Simulation summary

## MnCo3Zn2 (space group Cmmm)
r²SCAN results
formation enthalpy: 0.03 eV atom⁻¹